Simulation summary

compound; space group; system; theory; remark; result
hydroxylated monoclinic ZrO2(-111), with 4.5 bridging OH per nm²; -; "tetrakis(dimethylamido)zirconium adsorbed on a full inhibitor layer of bis(dimethylamino)dimethylsilane (bound by SiMe2(NMe2)2 + H* → SiC4H12N* + C2H7N; 2.3 per nm²), 1.33 nm² cell"; transition-state theory on HSE06-D3(BJ)//r2SCAN+rVV10; "not checked against measurements; the reference layer relaxed to a lower form; with estimated vibrations"; base-10 logarithm of the rate constant for desorption of the intact molecule in s⁻¹ at 150 °C 12.0
gas-phase reaction GaBr3(C2H4) → GaBr3 + C2H4; -; -; PBE0-D3(BJ); "this method missed its lab check; a ligand is only loosely held"; "BDE at 298 K 40.4 kJ mol⁻¹; reaction entropy at 298 K and 1 bar 132 J/(mol K)"
the reaction (CH3)2NNH2* + O* → CH3N(CH2)NH2* + OH* on Ru(0001); -; -; RPBE//rev-vdW-DF2; not checked against measurements; reaction energy with each species adsorbed separately 0.36 eV
Ir(111) with adsorbed CH2CCH2; -; -; r2SCAN+rVV10//rev-vdW-DF2; the same calculation in rev-vdW-DF2 missed its lab check; "adsorbate binding energy (negative = attractive) -3.03 eV; ΔEf [CH4(g)/H2(g) reference] 2.17 eV"
alpha-Si3N4; -; interstitial O (O_i); r2SCAN with HSE06 band edges; a lower state may be missing; "ZPL (e⁻ capture at q = 0) 3.43 eV; lattice relaxation energy for electron capture by the 0 charge state 3.78 eV"
NaCl-type AlN with 16.7% Mg and 16.7% Ti substitution on the cation sublattice; -; cell and ions relaxed to zero stress, single Al32Mg8Ti8N48 SQS cell; LDA; the same calculation in r2SCAN+rVV10 missed its lab check; energy relative to the wurtzite phase -3.0 meV per formula unit
Si(111) surface with each topmost Si atom capped by one OH; -; "Hf atom (in Cl3Hf; bonded to 3 Cl, and to 3 O of the surface) of the adsorbed product of the step O-H* + HfCl4 → O-HfCl3* + HCl, areal coverage of 0.87 per square nanometer"; PBEsol ΔSCF on r2SCAN+rVV10 geometries; "its lab check passed, but had no case like this; an idealized termination; its calibration, in a metal, may not carry over; the product may have lower forms; less sure, as electrons probably drifted into a level that the hole pulls down; less sure for a transition metal in a compound"; Hf 4f7/2 core ionization energy (relative to the vacuum level of the surface with no adsorbate, calibrated using one experimental peak) 20.94 eV
charge-compensated Gd-doped tetragonal HfO2 (P42/nmc) with Gd on 12.5% of cation sites and vacancies on 3.12% of O sites; -; polar-phase (111) in-plane lattice, ε∥ = +2%, this phase in its lowest-energy epitaxial orientation, single quasirandom Hf28Gd4O62 supercell; LDA; "the same calculation in r2SCAN+rVV10 missed its lab check; the tetragonal cell is distorted, and is tetragonal only on average"; "orientationally averaged static dielectric constant, clamped cell 32.5; static relative permittivity perpendicular to the film plane, strain held fixed, 4-fold axis inclined about 55° to the normal 25.6; smallest principal value of εr^S (static) 24.4; middle principal static relative permittivity at fixed strain 31.2; largest principal static dielectric constant at fixed strain 41.9"
zincblende SiC; -; silicon–carbon divacancy (v_Si–v_C), 3C polytype, charge 0, spin 1, about C3v symmetry, nucleus: C with 4 Si at 1.88 to 1.91 Å, 2.98 Å from the atom with the most spin, mean of 3 alike; PBEsol on HSE06 geometries; -; "isotropic HFCC for ¹³C 5.14 MHz; ¹³C anisotropic hyperfine parameter b (A∥ = a + 2b) 1.51 MHz; spin-up minus spin-down electron count in the atom's Voronoi cell 0.028 electrons"
Ni2Si; Pnma; Ni vacancy, site of multiplicity 4 and symmetry .m., lowest such form found; r2SCAN + dilute-defect thermodynamics; this method missed its lab check on diffusion in compounds; "apparent defect formation energy at 300 °C, stoichiometric composition 0.87 eV; effective defect formation energy E_f,eff from the local Arrhenius slope of concentration at 300 °C, off-stoichiometric with 0.2 at.% excess Ni 1.16 eV; effective defect formation energy E_f,eff from the local Arrhenius slope of concentration at 300 °C, off-stoichiometric with 0.2 at.% excess Si 0.00 eV"
diamond-cubic Ge; Fd-3m; interstitial H, charge +1, no free-carrier scattering, 1e20 defects/cm³; PBEsol (partly with r2SCAN force constants) + T-matrix and Boltzmann transport; "the same calculation in r2SCAN missed its lab check on dopants that give free carriers; the host's gap nearly or wholly closes in this functional; rough, as an atom is too loosely held to be harmonic"; "mean phonon-defect scattering rate τ⁻¹ at a frequency of 0.5 THz 0.0047 ns⁻¹; mean phonon-defect scattering rate τ⁻¹ at a frequency of 1 THz 0.095 ns⁻¹; mean phonon-defect scattering rate τ⁻¹ at a frequency of 1.5 THz 19 ns⁻¹; mean phonon-defect scattering rate τ⁻¹ at a frequency of 2 THz 37 ns⁻¹; mean phonon-defect scattering rate τ⁻¹ at a frequency of 3 THz 16 ns⁻¹; mean phonon-defect scattering rate τ⁻¹ at a frequency of 4 THz 2.6 ns⁻¹"
pseudomorphic Pt/V(110); -; 3 ML coverage; r2SCAN+rVV10; "the program warned about an electronic state; the slab's magnetism may be an artefact"; "work function 5.85 eV; shortest bond from the contact layer to a substrate V atom 2.61 Å; average Bader charge of the first-layer atoms -0.45 e; unsigned Hirshfeld spin moment per atom in the outermost layer 0.00 Bohr magnetons; surface d-band center vs. EF, top layer -2.52 eV"